| Compound | Symmetry | Case | Functional | Remark | Surface formation energy [J m⁻²] | experimental value |
|---|---|---|---|---|---|---|
| quartz-type GeO2 | - | (0001) slab, t_film = 7.6 Å | DFT-PBEsol | - | 0.86 | - |
| TiHfSi2 | #26 | (010) slab, t_film = 15.4 Å | MACE-MPA-0 (machine-learned potential) | - | 2.24 | - |
| fluorite SrF2 | #225 | (110) slab, t_film = 12.0 Å | PET-MAD-S 1.6 (machine-learned potential) | - | 0.66 | SrF2 (fluorite, Fm-3m): surface energy = 0.356 J/m² (controlled cleavage) |
| Ta2MgO6 | #136 | (001) slab, t_film = 9.2 Å | DFT-PBEsol | - | 2.14 | - |
| KSbS2 | #15 | (001) slab, t_film = 14.8 Å | PBE+D3(BJ) | doubtful: it includes the strain energy of another functional's geometry | 0.30 | - |
| AgW3 | #65 | (010) slab, t_film = 6.6 Å | PET-MAD-S 1.6 (machine-learned potential) | - | 2.72 | - |
| MnP-type PtSi | - | (001) slab, t_film = 5.9 Å | PET-OMat-S (machine-learned potential) | - | 1.24 | - |
| ZnCdSe2 | #156 | (11-20) slab, t_film = 12.4 Å | PBEsol+D3(BJ) | doubtful: it includes the strain energy of another functional's geometry | 0.51 | - |
| kotulskite (PdTe) | #194 | (11-20) slab, t_film = 10.5 Å | DFT (LDA) | doubtful: it includes the strain energy of another functional's geometry | 0.83 | - |
| FeB-type HfSi | - | (100) slab, t_film = 3.4 Å | DFT-PBE | doubtful: it includes the strain energy of another functional's geometry | 2.39 | - |
| CsCdBr3 | P63/mmc | (10-10) surface, 19.8 Å film | DFT (LDA) | doubtful: it includes the strain energy of another functional's geometry | 0.13 | - |
| Mg2SSe | #160 | (11-20) slab, t_film = 10.1 Å | DFT-PBE | doubtful: it includes the strain energy of another functional's geometry | 0.53 | - |